With HSEsol, we obtain for NaAgTe (P4/nmm) a net magnetic moment μ of 0.0 μB per atom. Calculations on tetragonal MgBaI4 (P4/nbm, no. 125) with r2SCAN+rVV10 yield a calculated density of 4.35 g/cm3, an energy relative to the most stable decomposition products of 66 meV/atom and a cohesive energy per atom of 3.24 eV per atom. With HSE06, we obtain for monoclinic TaLuO4 (P2/c, no. 13) a calculated bandgap energy of 5.7 eV. With r2SCAN+U, we obtain for monoclinic Mn5Na2Ge2O10 (C2, no. 5) an atomic volume of 14 Å3/atom. With r2SCAN+U, we obtain for LiMn2F7 (C2/c) a calculated density of 3.63 g/cm3 and an energy relative to the most stable decomposition products of 13 meV/atom. Calculations on cubic AuPtLuTm (F-43m, no. 216) with PBE yield an atomic volume of 21 Å3/atom. With r2SCAN+U, we obtain for monoclinic V12O31 (Pm, no. 6) a net magnetic moment μ of 0.0 μB per atom. Calculations on rhombohedral Al2MnNiO6 (R-3, no. 148) with r2SCAN+U yield a B0 of 226 GPa. With r²SCAN, we obtain for orthorhombic OsScSr2O6 (Cmc21, no. 36) a calculated minimum direct band gap of 1.43 eV. Calculations on Cu3Mn4ZrO12 (Im-3) with r²SCAN yield a net magnetic moment μ of 0.6 μB per atom. With r2SCAN+rVV10, we obtain for FeF2·2H2O (C2/m) a calculated density of 2.84 g/cm3, an energy relative to the most stable decomposition products of 6 meV/atom and a cohesive energy per atom of 3.92 eV per atom. With PBEsol+DMFT at 600 K, paramagnetic, we obtain for Mg6MnO8 (Fm-3m) a largest single-axis instantaneous local moment from dynamical mean-field theory of 3.20 μB, a maximum persistent local moment μ_loc (one Cartesian component, paramagnetic DMFT) of 3.0 μB and a calculated energy gap of the paramagnetic state from dynamical mean-field theory of 3.1 eV.